First-principles data

Calculations on S bound to a monovacancy in Ta (space group P4_2/mnm) (lowest-energy Ta site, S coordinated by 8 Ta) with r2SCAN yield a ħω_min of the three S normal modes (frozen host) of 23 meV, a ħω_2 of S in the frozen host (ω1 ≤ ω2 ≤ ω3) of 30 meV and a highest S vibrational frequency ħω in the rigid-lattice approximation of 32 meV.
With r2SCAN, we obtain for S at an interstitial site in TiSi2 (space group Fddd) (other low-energy position, S in place of a host Si pushed off-site, S neighbors Ti ×5 and Si ×6, S offset 0.04 Å from the nearest regular Si lattice site) a ħω_min of the three S normal modes (frozen host) of 28 meV, a ħω_2 of S in the frozen host (ω1 ≤ ω2 ≤ ω3) of 29 meV and a highest S vibrational frequency ħω in the rigid-lattice approximation of 36 meV.